Calculated properties

formula, symmetry, system, method, remark, result
rhombohedral FeRhF6 (iron rhodium fluoride), R-3, absolute temperature 300 K, r2SCAN+U, -, lattice component of thermal conductivity (κ_l) 14 W m-1 K-1; lattice thermal conductivity κ_pure of isotopically pure material 14 W m-1 K-1; phonon thermal conductivity κ_ph in grains of size 100 nm 9.2 W m-1 K-1; thermal diffusivity of the lattice 4.9 mm²/s; isochoric heat capacity Cv 2.78 MJ/(m³ K); mode-heat-capacity-weighted average anharmonic linewidth as a percentage of frequency 1.9
tetragonal Mn7Pd9 intermetallic, I4/mmm, absolute temperature 600 K, r²SCAN, "metallic, and in good metals electrons carry most of the heat; by PBEsol, their part is 56 W/(m K) at 300 K; the lattice part leaves out scattering by electrons, so may be too high", lattice component of thermal conductivity (κ_l) 2.9 W m-1 K-1; lattice thermal conductivity κ_pure of isotopically pure material 2.9 W m-1 K-1; phonon thermal conductivity κ_ph in grains of size 100 nm 2.4 W m-1 K-1; thermal diffusivity of the lattice 1.0 mm²/s; isochoric heat capacity Cv 2.77 MJ/(m³ K); mode-heat-capacity-weighted average anharmonic linewidth as a percentage of frequency 2.8
Al4CO4, Cmc21, at 600 K, r²SCAN, -, lattice component of thermal conductivity (κ_l) 19 W m-1 K-1; lattice thermal conductivity κ_pure of isotopically pure material 19 W m-1 K-1; phonon thermal conductivity κ_ph in grains of size 100 nm 11 W m-1 K-1; thermal diffusivity of the lattice 6.7 mm²/s; isochoric heat capacity Cv 2.92 MJ/(m³ K); mode-heat-capacity-weighted average anharmonic linewidth as a percentage of frequency 0.99
Gd5As2O10I, C2/m, at 300 K, r²SCAN, -, κ_ph ∥ a 2.6 W m-1 K-1; lattice thermal conductivity κ_l in the b direction 3.2 W m-1 K-1; lattice thermal conductivity along [001] 1.7 W m-1 K-1
trigonal Ba2Cd2O2TeSe, P3m1, absolute temperature 300 K, r2SCAN+rVV10, -, κ_ph ∥ a 3.3 W m-1 K-1; lattice thermal conductivity κ_l in the b direction 3.3 W m-1 K-1; lattice thermal conductivity along [001] 1.7 W m-1 K-1
tetragonal CuAlSnSe4 (copper aluminum tin selenide), I-4, absolute temperature 600 K, r2SCAN+rVV10, -, lattice component of thermal conductivity (κ_l) 2.3 W m-1 K-1; lattice thermal conductivity κ_pure of isotopically pure material 2.3 W m-1 K-1; phonon thermal conductivity κ_ph in grains of size 100 nm 1.5 W m-1 K-1; thermal diffusivity of the lattice 1.4 mm²/s; isochoric heat capacity Cv 1.66 MJ/(m³ K); mode-heat-capacity-weighted average anharmonic linewidth as a percentage of frequency 3.7
orthorhombic Cs3AuGe4 (cesium gold germanide), Pmmn, absolute temperature 300 K, r²SCAN, -, κ_ph ∥ a 0.36 W m-1 K-1; lattice thermal conductivity κ_l in the b direction 0.28 W m-1 K-1; lattice thermal conductivity along [001] 0.59 W m-1 K-1
tetragonal Ba2CoNbO6 (barium cobalt niobium oxide), I4/mmm, absolute temperature 600 K, r2SCAN+U, -, lattice component of thermal conductivity (κ_l) 2.7 W m-1 K-1; lattice thermal conductivity κ_pure of isotopically pure material 2.7 W m-1 K-1; phonon thermal conductivity κ_ph in grains of size 100 nm 2.4 W m-1 K-1; thermal diffusivity of the lattice 0.93 mm²/s; isochoric heat capacity Cv 2.94 MJ/(m³ K); mode-heat-capacity-weighted average anharmonic linewidth as a percentage of frequency 6.3